| crystal | theory | remark | result |
|---|---|---|---|
| adsorbed Se adatom on a free-standing single puckered layer of SnSe | DFT-HSE06 | not checked against measurements | formation energy when neutral (from solid Se) 0.38 eV; formation energy when neutral (Sn-rich) 1.17 eV; formation energy when neutral (Se-rich) 0.38 eV |
| Cd on B's site in free-standing monolayer h-BN | DFT-HSE06 | depends on the cell's size; not checked against measurements | formation energy when neutral (from hcp Cd and α-B) 8.72 eV |
| Co_S defect in a free-standing 2H-MoS₂ monolayer | DFT-HSE06 | a hybrid suits the metal reservoir poorly; a lower bound, as the guest's own compounds aren't counted; not checked against measurements | formation energy when neutral (Mo-rich, with Co from hcp Co) 1.85 eV; formation energy when neutral (S-rich, with Co from hcp Co) 3.31 eV |
| single C atom adsorbed on a suspended 2H-WS₂ monolayer | r²SCAN+rVV10 | the same atoms are lower as another defect; not checked against measurements | formation energy when neutral (from graphite) 5.95 eV |
| an adatom of Co on free-standing monolayer 2H-MoTe2 | r²SCAN+rVV10 | the same atoms are lower as another defect; not checked against measurements | formation energy when neutral (from hcp Co) 2.86 eV |
| Co interstitial within a freestanding 2H-MoSe₂ monolayer | rev-vdW-DF2 | the same atoms are lower as another defect; not checked against measurements | formation energy when neutral (from hcp Co) 3.01 eV |
| interstitial Se inside the layer in free-standing monolayer WSe2 (2H) under 2% biaxial tension | DFT-HSE06 | the same atoms are lower as another defect; not checked against measurements | formation energy when neutral (from solid Se) 5.04 eV; formation energy when neutral (W-rich) 5.99 eV; formation energy when neutral (Se-rich) 5.04 eV |
| Te_i (within the layer) in free-standing single-layer GaTe | rev-vdW-DF2 | the same atoms are lower as another defect; not checked against measurements | formation energy when neutral (from solid Te) 1.29 eV; formation energy when neutral (Ga-rich) 1.87 eV; formation energy when neutral (Te-rich) 1.29 eV |
| Ta-for-Hf substitution in a freestanding 1T-phase HfSe₂ monolayer | DFT-HSE06 | not checked against measurements | formation energy when neutral (from bcc Ta and hcp Hf) 2.36 eV |
| F adatom on free-standing monolayer black phosphorus | rev-vdW-DF2 | not checked against measurements | formation energy when neutral (from F2 gas) -2.09 eV |
| 1T-PtS₂ (monolayer, free-standing), defect: Sb adatom | rev-vdW-DF2 | not checked against measurements | formation energy when neutral (from solid Sb) 1.59 eV |
| F adatom defect in free-standing monolayer SnO | DFT-HSE06 | not checked against measurements | formation energy when neutral (from F2 gas) -2.08 eV |
| indium substituting for germanium in a free-standing black-phosphorus-like puckered GeSe monolayer | rev-vdW-DF2 | a lower bound, as the guest's own compounds aren't counted; not checked against measurements | formation energy when neutral (Ge-rich, with In from solid In) 0.04 eV; formation energy when neutral (Se-rich, with In from solid In) -0.25 eV |
| Sn on S's site in free-standing monolayer 1T-HfS2 | r²SCAN+rVV10 | depends on the cell's size; a carrier spreads over the cell; a lower bound, as the guest's own compounds aren't counted; not checked against measurements | formation energy when neutral (Hf-rich, with Sn from α-Sn) 1.84 eV; formation energy when neutral (S-rich, with Sn from α-Sn) 4.45 eV |
| Se-substitutional P in freestanding ML GaSe | rev-vdW-DF2 | a lower bound, as the guest's own compounds aren't counted; not checked against measurements | formation energy when neutral (Ga-rich, with P from black P) 0.57 eV; formation energy when neutral (Se-rich, with P from black P) 1.63 eV |
| C-for-Se substitution in a freestanding 1T-phase PtSe₂ monolayer | DFT-HSE06 | depends on the cell's size; a hybrid suits the metal reservoir poorly; a lower bound, as the guest's own compounds aren't counted; not checked against measurements | formation energy when neutral (Pt-rich, with C from graphite) 3.33 eV; formation energy when neutral (Se-rich, with C from graphite) 4.11 eV |
| O-substitutional C in freestanding ML BiOCl | DFT-HSE06 | not checked against measurements | formation energy when neutral (from graphite and O2 gas) 7.26 eV |
| N-for-S substitution in a freestanding 1T-phase ZrS₂ monolayer | DFT-HSE06 | depends on the cell's size; a lower bound, as the guest's own compounds aren't counted; not checked against measurements | formation energy when neutral (Zr-rich, with N from N2 gas) -0.40 eV; formation energy when neutral (S-rich, with N from N2 gas) 2.25 eV |
| Sb-for-Sn substitution in a freestanding 1T-phase SnSe₂ monolayer | r²SCAN+rVV10 | a lower bound, as the guest's own compounds aren't counted; not checked against measurements | formation energy when neutral (Sn-rich, with Sb from solid Sb) 0.92 eV; formation energy when neutral (Se-rich, with Sb from solid Sb) -0.19 eV |
| Y on Pd's site in free-standing monolayer PdSe2 (pentagonal) | DFT-HSE06 | a hybrid suits the metal reservoir poorly; not checked against measurements | formation energy when neutral (from hcp Y and fcc Pd) -1.57 eV |
| Hf on Zr's site in free-standing monolayer 1T-ZrSe2 | DFT-HSE06 | a lower bound, as the guest's own compounds aren't counted; not checked against measurements | formation energy when neutral (Zr-rich, with Hf from hcp Hf) 0.06 eV; formation energy when neutral (Se-rich, with Hf from hcp Hf) -4.65 eV |
| C_Cl substitutional defect in freestanding single-layer β-ZrNCl | rev-vdW-DF2 | not checked against measurements | formation energy when neutral (from graphite and Cl2 gas) 6.66 eV |
| Ge on Sn's site beside a vacancy of S in free-standing monolayer 1T-SnS2 | rev-vdW-DF2 | a lower bound, as the guest's own compounds aren't counted; not checked against measurements | formation energy when neutral (Sn-rich, with Ge from diamond-structure Ge) 1.39 eV; formation energy when neutral (S-rich, with Ge from diamond-structure Ge) 0.84 eV |